DFT results

Crystal; Space group; Method; Remark; ΔHf [eV atom⁻¹]; measured
TaRh; P4/mmm; HSE; doubtful: it includes the strain energy of another functional's geometry; -0.61; -
Ga3AlNSb3; Pmm2, orthorhombic; PET-MAD-S 1.6 (machine-learned potential); -; 0.03; -
Cu2NiSiS4; I-42m, tetragonal; r²SCAN; not the ground state; -0.54; -
CdGa2Te4 (cadmium gallium telluride); R-3m, rhombohedral; r²SCAN; doubtful: it includes the strain energy of another functional's geometry; -0.38; -
SbAsP2; Cm, monoclinic; r2SCAN+D3(BJ); -; 0.12; -
LaPb2 intermetallic; I41/amd, tetragonal; r2SCAN+rVV10; -; -0.48; LaPb2 (phase not stated): formation enthalpy = -180.8 kJ/mol (direct isoperibol calorimetry)
ordered Al0.25In0.75; P63/mmc, hexagonal; PET-MAD-S 1.6 (machine-learned potential); -; 0.15; -
cubic Ti2C; -; HSE; doubtful: it includes the strain energy of another functional's geometry; -0.80; -